Relaxed structures from a DFT study of a Si dangling bond (backed by three C) near the interface of SiO2 on the polar faces of 4H-SiC

They can include metastable forms and reference structures, such as a clean host or a free molecule. Learned potentials proposed many of the starting structures, and made any amorphous part.

A reaction's end (C91H8O63Si120, charge -1, net moment 1 μB), relaxed in r2SCAN:
282
Lattice="11.0972 0 0 -0.4268 11.089 0 -0.8096 0.6209 25.9901" pbc="T T T"
C 4.065 4.638 0.498
C 4.936 1.637 0.641
C 3.174 7.628 0.619
C 7.965 1.044 0.73
C 0.976 5.304 0.721
C 6.162 6.865 0.693
C 8.279 9.03 0.694
C 10.854 0.114 0.756
C 1.89 2.386 0.752
C 10.018 3.055 0.777
C 7.037 3.893 0.77
C 9.188 6.07 0.807
C 0.187 8.292 0.794
C 5.307 9.818 0.776
C 2.321 10.563 0.751
Si 3.63 2.901 1.23
Si 2.758 5.856 1.167
Si 6.6 2.179 1.344
Si 5.742 5.133 1.29
Si 7.858 7.324 1.347
Si 4.881 8.088 1.328
Si 1.899 8.821 1.337
Si 7.037 10.324 1.266
Si 1.463 0.665 1.374
Si 0.61 3.582 1.379
Si 8.742 4.321 1.386
Si -0.221 6.588 1.43
Si 9.987 9.502 1.372
Si 4.038 11.046 1.357
Si 9.637 1.368 1.489
C 2.756 5.847 3.119
C 6.6 2.156 3.228
C 3.625 2.903 3.156
C 5.734 5.115 3.188
C 7.881 7.323 3.227
C 4.884 8.074 3.209
C 1.911 8.809 3.223
C 7.039 10.316 3.184
C 4.041 11.04 3.233
C 1.473 0.673 3.251
C 9.607 1.393 3.322
C 0.623 3.614 3.254
C 8.741 4.361 3.256
C -0.216 6.576 3.281
C 10.004 9.525 3.251
Si 5.315 3.391 3.841
Si 2.345 4.13 3.819
Si 4.455 6.344 3.823
Si 1.502 7.076 3.849
Si 6.598 8.574 3.835
Si 6.177 0.434 3.859
Si 3.19 1.182 3.852
Si 0.215 1.9 3.917
Si 8.304 2.638 3.888
Si 10.45 4.849 3.891
Si 7.444 5.598 3.854
Si 9.587 7.808 3.887
Si 3.613 9.31 3.861
Si 0.624 10.031 3.876
Si 8.731 10.756 3.895
C 6.179 0.424 5.749
C 3.19 1.177 5.75
C 5.319 3.386 5.739
C 2.347 4.131 5.728
C 7.449 5.601 5.742
C 4.461 6.346 5.726
C 1.5 7.078 5.741
C 6.598 8.569 5.732
C 3.617 9.307 5.749
C 0.206 1.904 5.787
C 8.303 2.639 5.765
C 10.449 4.856 5.766
C 9.592 7.812 5.766
C 0.628 10.035 5.766
C 8.73 10.763 5.772
Si 1.487 0.675 6.401
Si 9.585 1.404 6.39
Si 6.593 2.147 6.383
Si 3.616 2.898 6.385
Si 0.644 3.635 6.387
Si 8.735 4.368 6.379
Si 5.739 5.115 6.369
Si 2.768 5.849 6.386
Si -0.21 6.584 6.38
Si 7.873 7.332 6.37
Si 4.892 8.07 6.374
Si 1.917 8.804 6.386
Si 10.016 9.539 6.398
Si 7.023 10.283 6.397
Si 4.045 11.03 6.386
C 8.741 4.367 8.25
C 5.741 5.116 8.248
C 7.873 7.337 8.243
C 1.484 0.681 8.283
C 9.582 1.405 8.259
C 6.59 2.14 8.264
C 3.615 2.893 8.275
C 0.646 3.637 8.26
C 2.767 5.848 8.277
C -0.204 6.592 8.253
C 4.896 8.068 8.264
C 1.921 8.807 8.265
C 10.016 9.548 8.273
C 7.023 10.284 8.284
C 4.045 11.027 8.273
Si 7.88 0.923 8.919
Si 4.884 1.66 8.932
Si 1.912 2.412 8.931
Si 10.042 3.121 8.871
Si 7.014 3.871 8.864
Si 4.044 4.614 8.923
Si 1.062 5.353 8.927
Si 9.171 6.116 8.85
Si 6.174 6.837 8.902
Si 3.195 7.572 8.925
Si 0.213 8.323 8.896
Si 8.306 9.049 8.913
Si 5.315 9.789 8.924
Si 2.34 10.535 8.913
Si -0.658 11.278 8.908
C 10.05 3.106 10.734
C 7.021 3.862 10.722
C 9.18 6.122 10.698
C 7.879 0.922 10.822
C 4.877 1.659 10.843
C 1.902 2.425 10.832
C 4.049 4.614 10.811
C 1.059 5.348 10.829
C 6.179 6.834 10.797
C 3.202 7.575 10.822
C 0.215 8.337 10.764
C 8.306 9.044 10.808
C 5.314 9.788 10.824
C 2.337 10.542 10.786
C -0.664 11.291 10.792
Si 8.771 4.372 11.199
Si 1.481 0.684 11.408
Si 6.594 2.162 11.434
Si 5.775 5.095 11.403
Si -0.216 6.611 11.389
Si 7.898 7.291 11.42
Si 1.914 8.811 11.444
Si 10.028 9.561 11.398
Si 7.024 10.277 11.447
Si 9.586 1.429 11.46
Si 3.6 2.913 11.492
Si 0.592 3.637 11.499
Si 2.767 5.855 11.488
Si 4.904 8.062 11.476
Si 4.024 11.008 11.472
C 8.781 4.324 12.941
C -0.156 6.842 13.195
C 1.482 0.672 13.263
C 6.565 2.147 13.342
C 5.817 5.071 13.28
C 7.922 7.253 13.327
C 1.933 8.855 13.288
C 10.019 9.62 13.264
C 7.019 10.27 13.335
C 9.56 1.446 13.431
C 3.571 2.92 13.44
C 0.56 3.582 13.449
C 2.801 5.849 13.351
C 4.925 8.053 13.415
C 4.027 10.995 13.392
Si 9.618 7.899 13.839
Si 8.249 2.795 13.873
Si 7.622 5.392 13.855
H -0.44 5.98 13.875
Si 4.539 6.287 13.922
Si 0.65 10.043 13.89
Si 8.723 10.789 13.933
Si 6.156 0.417 13.951
Si 3.163 1.156 13.953
Si 0.226 1.841 13.989
Si 5.317 3.405 13.954
Si 2.245 4.207 14.049
Si 6.664 8.512 13.98
Si 3.571 9.245 14.033
Si 1.489 7.16 14.125
Si 10.081 4.455 14.265
C 8.426 4.098 15.262
O 9.546 7.984 15.476
O 0.683 10.216 15.541
O 6.066 0.458 15.572
O 2.956 1.047 15.589
O 5.428 3.599 15.596
O 4.795 6.164 15.56
O 6.985 8.574 15.617
O 8.722 10.54 15.572
O 0.411 1.639 15.66
O 2.061 4.405 15.684
O 3.394 9.025 15.672
Si 8.487 9.024 16.134
Si 1.538 0.548 16.22
H 8.283 4.053 16.333
Si 5.162 4.905 16.52
Si 6.196 0.739 17.139
H 10.37 1.69 17.084
Si 2.389 5.144 17.09
O 2.416 6.754 17.101
Si 3.051 8.247 17.072
O 7.414 1.777 17.351
O 3.878 4.611 17.461
O 6.284 5.243 17.639
O 4.856 1.441 17.744
O 8.753 8.968 17.706
O 1.653 0.43 17.828
O 4.502 8.157 17.797
O 6.047 10.392 17.851
O 9.991 1.495 17.954
O 2.073 9.11 18.046
O 1.486 4.581 18.322
Si 8.592 2.133 18.394
O 8.733 3.753 18.539
Si 5.552 9.047 18.617
O 8.943 6.481 18.703
Si 8.38 7.989 18.929
Si 1.474 10.325 18.923
O 6.767 8.056 19.026
Si 4.542 2.207 19.14
Si 5.874 5.024 19.232
O 2.981 2.597 19.287
O 5.481 3.47 19.417
Si 8.694 5.073 19.481
Si 1.872 3.707 19.639
O 0.057 10.025 19.641
H 4.835 5.93 19.709
O 8.151 1.436 19.79
O 4.859 9.543 19.982
O 7.216 5.219 20.125
O 0.516 3.004 20.192
O 2.502 10.653 20.162
O 4.96 1.155 20.29
O 9.032 8.594 20.27
O 9.787 4.876 20.654
Si 4.055 10.753 20.66
Si 10.086 9.694 20.804
O 2.428 4.65 20.873
Si 8.668 1.163 21.285
Si -0.524 3.607 21.29
O 9.255 10.985 21.323
O 9.52 2.476 21.731
O 1.056 6.701 21.75
O -0.231 9.027 22.062
O 7.351 0.931 22.221
Si 1.65 5.247 22.168
O 4.516 10.662 22.218
O 0.405 4.223 22.494
Si 0.198 7.643 22.748
Si 5.616 11.517 23.062
O 9.97 6.802 23.199
O 2.532 5.508 23.503
O 5.216 1.564 23.831
O 1.147 7.925 24.038
O 8.838 4.465 24.095
O 4.119 3.704 24.221
O 9.773 2.038 24.316
O 5.082 5.995 24.304
O 3.94 8.187 24.263
O 6.683 8.247 24.274
O 2.392 10.123 24.33
O 8.708 10.383 24.328
O 6.156 10.649 24.303
O 0.002 11.239 24.328
O 2.62 1.591 24.364
Si 9.597 5.882 24.467
Si 3.681 5.179 24.602
Si 4.077 2.208 24.749
Si 5.324 7.517 24.817
Si 2.445 8.566 24.761
Si 7.317 9.674 24.832
Si 1.502 11.324 24.901
Si 9.636 11.63 24.884
Si 8.803 3.127 25.042
O 7.449 2.146 25.319
O -0.087 5.671 25.28
O 8.554 6.769 25.348
H 0.999 3.019 25.647
H 6.259 4.502 25.666
H -0.643 8.866 25.689
H 4.466 10.45 25.674

A reaction's end (C91H8O63Si120, charge -1, net moment 1 μB), relaxed in HSE06:
282
Lattice="11.0972 0 0 -0.4268 11.089 0 -0.8096 0.6209 25.9901" pbc="T T T"
C 4.062 4.638 0.51
C 3.17 7.629 0.634
C 7.968 1.052 0.741
C 4.939 1.637 0.656
C 0.973 5.304 0.732
C 6.158 6.867 0.71
C 8.275 9.036 0.71
C 10.854 0.118 0.778
C 1.891 2.386 0.77
C 10.018 3.057 0.801
C 7.036 3.895 0.787
C 9.188 6.073 0.813
C 0.186 8.295 0.813
C 5.309 9.821 0.79
C 2.322 10.566 0.77
Si 3.632 2.902 1.244
Si 2.755 5.856 1.182
Si 5.739 5.133 1.303
Si 4.879 8.09 1.341
Si 7.037 10.332 1.283
Si 1.463 0.667 1.393
Si 6.601 2.181 1.363
Si 0.611 3.584 1.398
Si 8.741 4.325 1.402
Si -0.222 6.589 1.446
Si 7.857 7.326 1.358
Si 1.898 8.823 1.354
Si 9.984 9.505 1.388
Si 4.039 11.048 1.373
Si 9.636 1.371 1.51
C 2.756 5.848 3.129
C 6.599 2.157 3.243
C 3.626 2.904 3.167
C 5.732 5.116 3.199
C 7.881 7.324 3.236
C 4.883 8.076 3.22
C 1.911 8.81 3.236
C 7.039 10.318 3.196
C 4.041 11.041 3.246
C 1.473 0.674 3.266
C 9.607 1.394 3.339
C 0.624 3.614 3.269
C 8.741 4.363 3.269
C -0.217 6.577 3.295
C 10.003 9.526 3.264
Si 2.346 4.131 3.829
Si 4.454 6.345 3.832
Si 6.597 8.576 3.842
Si 6.177 0.435 3.87
Si 3.19 1.184 3.863
Si 0.215 1.901 3.929
Si 8.303 2.639 3.899
Si 5.315 3.393 3.851
Si 10.45 4.85 3.901
Si 7.442 5.6 3.862
Si 1.502 7.076 3.858
Si 9.586 7.809 3.896
Si 3.613 9.311 3.87
Si 0.624 10.031 3.886
Si 8.73 10.757 3.907
C 5.318 3.387 5.745
C 2.348 4.131 5.733
C 7.449 5.601 5.747
C 4.461 6.347 5.73
C 1.5 7.078 5.746
C 6.598 8.57 5.736
C 6.178 0.424 5.755
C 3.191 1.178 5.756
C 0.206 1.904 5.795
C 8.303 2.64 5.772
C 10.449 4.856 5.773
C 9.591 7.813 5.772
C 3.617 9.308 5.755
C 0.628 10.035 5.773
C 8.729 10.762 5.78
Si 1.488 0.675 6.405
Si 9.584 1.404 6.393
Si 6.592 2.147 6.387
Si 3.616 2.898 6.389
Si 0.645 3.635 6.389
Si 8.735 4.368 6.382
Si 5.738 5.116 6.371
Si 2.769 5.849 6.389
Si -0.209 6.584 6.382
Si 7.872 7.332 6.371
Si 4.892 8.071 6.377
Si 1.918 8.804 6.389
Si 10.015 9.539 6.401
Si 7.022 10.282 6.401
Si 4.045 11.031 6.39
C 5.74 5.116 8.247
C 7.872 7.337 8.241
C 1.485 0.68 8.284
C 9.582 1.403 8.258
C 6.589 2.139 8.264
C 3.616 2.893 8.275
C 0.647 3.636 8.259
C 8.741 4.366 8.25
C 2.767 5.847 8.277
C -0.203 6.592 8.251
C 4.896 8.068 8.263
C 1.922 8.807 8.264
C 10.015 9.547 8.273
C 7.022 10.283 8.285
C 4.045 11.027 8.274
Si 9.172 6.117 8.844
Si 7.88 0.922 8.917
Si 4.883 1.659 8.932
Si 1.912 2.412 8.93
Si 10.043 3.119 8.865
Si 7.013 3.87 8.858
Si 4.043 4.613 8.92
Si 1.063 5.351 8.924
Si 6.174 6.837 8.899
Si 3.196 7.572 8.922
Si 0.214 8.322 8.892
Si 8.306 9.048 8.91
Si 5.314 9.789 8.923
Si 2.341 10.534 8.91
Si -0.658 11.277 8.905
C 10.052 3.102 10.724
C 7.019 3.86 10.713
C 9.182 6.122 10.688
C 7.879 0.921 10.816
C 4.876 1.657 10.839
C 1.903 2.424 10.827
C 4.049 4.613 10.805
C 1.06 5.345 10.822
C 6.179 6.833 10.79
C 3.203 7.573 10.814
C 0.216 8.336 10.755
C 8.305 9.043 10.801
C 5.314 9.787 10.819
C 2.338 10.541 10.78
C -0.664 11.29 10.785
Si 8.77 4.37 11.177
Si 1.48 0.682 11.398
Si 6.594 2.161 11.425
Si 5.775 5.093 11.392
Si -0.215 6.609 11.376
Si 7.899 7.289 11.409
Si 1.915 8.809 11.433
Si 10.028 9.559 11.386
Si 7.024 10.276 11.438
Si 9.586 1.427 11.452
Si 3.599 2.912 11.486
Si 0.592 3.634 11.491
Si 2.767 5.854 11.477
Si 4.905 8.06 11.468
Si 4.024 11.007 11.468
C 8.783 4.319 12.916
C -0.151 6.841 13.18
C 10.019 9.618 13.248
C 1.481 0.67 13.25
C 6.565 2.145 13.329
C 5.821 5.07 13.266
C 2.803 5.848 13.337
C 7.924 7.246 13.311
C 1.936 8.854 13.274
C 7.019 10.268 13.322
C 9.559 1.444 13.417
C 3.57 2.92 13.431
C 0.558 3.578 13.437
C 4.927 8.051 13.403
C 4.028 10.993 13.386
Si 8.249 2.794 13.849
Si 7.626 5.385 13.833
Si 9.62 7.896 13.819
Si 6.158 0.416 13.942
Si 3.16 1.154 13.941
Si 5.319 3.406 13.939
H -0.423 5.988 13.868
Si 4.542 6.284 13.907
Si 0.651 10.04 13.872
Si 8.724 10.783 13.917
Si 0.225 1.836 13.976
Si 2.243 4.209 14.035
Si 6.669 8.508 13.961
Si 3.571 9.241 14.021
Si 1.494 7.161 14.111
Si 10.082 4.454 14.235
C 8.433 4.103 15.229
O 4.8 6.16 15.541
O 9.55 7.974 15.454
O 0.682 10.213 15.519
O 6.076 0.467 15.562
O 2.947 1.044 15.574
O 0.405 1.631 15.644
O 5.434 3.603 15.577
O 6.992 8.565 15.594
O 8.725 10.526 15.551
O 2.051 4.415 15.667
O 3.39 9.015 15.657
Si 8.491 9.011 16.11
Si 1.531 0.541 16.201
H 8.296 4.059 16.3
Si 5.161 4.903 16.502
Si 6.197 0.744 17.13
H 10.373 1.712 17.074
Si 2.39 5.148 17.072
O 2.422 6.754 17.085
Si 3.047 8.248 17.06
O 7.424 1.765 17.355
O 3.876 4.609 17.435
O 6.275 5.237 17.627
O 4.863 1.456 17.732
O 8.751 8.946 17.681
O 4.49 8.175 17.798
O 6.03 10.397 17.842
O 1.22 11.502 17.807
O 10.001 1.524 17.945
O 2.058 9.099 18.031
O 1.495 4.593 18.311
Si 8.598 2.138 18.392
O 8.716 3.759 18.532
Si 5.548 9.055 18.614
O 8.934 6.476 18.712
Si 8.375 7.987 18.916
Si 1.472 10.316 18.909
O 6.764 8.068 19.015
Si 4.533 2.212 19.127
Si 5.86 5.026 19.217
O 2.974 2.602 19.272
O 5.463 3.476 19.414
Si 8.677 5.069 19.483
Si 1.874 3.718 19.627
O 0.065 10.024 19.647
H 4.824 5.938 19.689
O 8.174 1.443 19.79
O 4.87 9.551 19.985
O 7.197 5.219 20.116
O 2.508 10.643 20.139
O 0.516 3.021 20.175
O 9.032 8.6 20.248
O 4.945 1.159 20.273
O 9.76 4.855 20.659
Si 4.054 10.757 20.65
Si 10.087 9.684 20.798
O 2.43 4.653 20.864
Si 8.679 1.156 21.285
Si -0.522 3.602 21.283
O 9.252 10.969 21.321
O 9.547 2.454 21.737
O 1.062 6.693 21.762
O -0.241 9.003 22.055
O 7.354 0.935 22.213
Si 1.658 5.237 22.166
O 4.516 10.682 22.207
O 0.412 4.216 22.48
Si 0.202 7.633 22.756
Si 5.621 11.525 23.056
O 9.981 6.792 23.222
O 2.538 5.484 23.505
O 5.222 1.564 23.839
O 1.154 7.926 24.04
O 8.838 4.465 24.127
O 4.134 3.703 24.243
O 9.761 2.038 24.34
O 5.074 6.002 24.321
O 3.937 8.193 24.285
O 6.678 8.251 24.303
O 6.162 10.65 24.291
O 2.63 1.59 24.384
O 2.381 10.124 24.35
O 8.71 10.387 24.358
O 0.002 11.256 24.353
Si 9.599 5.88 24.491
Si 3.682 5.175 24.613
Si 4.087 2.206 24.763
Si 5.318 7.521 24.836
Si 2.441 8.57 24.776
Si 7.314 9.681 24.847
Si 1.502 11.33 24.921
Si 9.634 11.635 24.909
Si 8.801 3.127 25.07
O -0.091 5.675 25.31
O 7.45 2.15 25.355
O 8.56 6.766 25.371
H 0.999 3.016 25.666
H 6.257 4.503 25.684
H -0.643 8.87 25.709
H 4.471 10.454 25.688
